DFT results

## AgAu6Zr (C2/m), neutral Au vacancy (next to 1 Ag, 8 Au and 3 Zr), 32-atom cell, μ_i = μ_i(pure element)
r²SCAN results
formation energy: 0.93 eV

## Mo4S3Se2Te3 (Pm), neutral Mo vacancy (next to 4 S and 2 Te), 24-atom cell, from the pure elements
LDA results
remark: doubtful: it includes the strain energy of another functional's geometry
formation energy: 4.94 eV

## InAgMg2Ba (I4mm), neutral Mg vacancy, 45-atom cell, μ_i = μ_i(pure element)
r²SCAN results
formation energy: 1.07 eV

## In2GaAlSb4 (P-4m2), neutral Sb vacancy (next to 2 Ga and 2 In), 32-atom cell, from the pure elements
WC results
remark: doubtful: it includes the strain energy of another functional's geometry
formation energy: 2.23 eV

## KTaO3 (Cmmm), neutral Ta vacancy, 40-atom cell, from the pure elements
HSE06 results
remark: doubtful: it includes the strain energy of another functional's geometry
formation energy: 14.49 eV

## Zn6STe5 (Pm), neutral Zn self-interstitial, 24-atom cell, μ_i = μ_i(pure element)
PBEsol results
formation energy: 2.11 eV

## Pt4YCa3 (I4/mmm), neutral Ca vacancy (8-fold site), 32-atom cell, μ_i = μ_i(pure element)
r2SCAN+SOC results
remark: doubtful: it includes the strain energy of another functional's geometry
formation energy: 3.34 eV

## Ga6ZrMg (P4/mmm), neutral Zr vacancy, 32-atom cell, μ_i = μ_i(pure element)
HSE06 results
remark: doubtful: it includes the strain energy of another functional's geometry
formation energy: 2.47 eV